DFT results

Mo_Rh at the RhAl(110)/α-quartz SiO₂(0001) coincidence interface with O-terminated SiO₂, interfacial solute density of one atom per 1.25 nm², 10:6 surface cells in coincidence at 0°, SiO₂ side strained by 0.9% and -1.1% | DFT-r2SCAN (remark: not checked against measurements; an idealized interface, with no sites tried inside the SiO2; the partner has distorted) | segregation energy from a substitutional site in bulk RhAl (negative if bound) (most stable site): -1.93 eV
substitutional Ge at the Al site of the Σ5 (310)[001] symmetric tilt grain boundary in CsCl-type RhAl, solute swapped for an Al atom 1.3 Å from the plane of the boundary, one per 0.84 nm² of boundary area | DFT-r2SCAN (remark: not checked against measurements) | segregation energy from a substitutional site in bulk RhAl (negative if bound): -0.74 eV